Calculated properties

* ordered Cs0.5K1.5MgSn (Pm): r2SCAN DOS effective mass md* of the conduction band 0.39 m_0, conduction band effective density of states Nc at 300 K 6e+18 cm⁻³, energy separation to the next conduction band 0.24 eV, hole effective mass 1.6 m_0, hole density-of-states effective mass 2.9 m_0, effective density of states in the valence band at 300 K 1.2e+20 cm⁻³
* LiSr2NH2 (Pnma): r2SCAN DOS effective mass md* of the conduction band 3.0 m_0, conduction band effective density of states Nc at 300 K 1.3e+20 cm⁻³, energy separation to the next conduction band 0.00 eV, hole effective mass 6.3 m_0, hole density-of-states effective mass 23 m_0, effective density of states in the valence band at 300 K 2.8e+21 cm⁻³